First-principles data

RhCl(CO)2 adsorbed on Si-terminated MnP-type RhSi(011) (axes b < a < c) | rev-vdW-DF2 | intramolecular Rh–Cl bond length of the adsorbed species: 2.63 Å